Simulation summary

Formula & Space group & Method & Separation of the Weyl points nearest the Fermi level by r2SCAN [Å⁻¹] \\
\hline
TiGe & Pnma & r2SCAN with spin-orbit coupling & 0.00 \\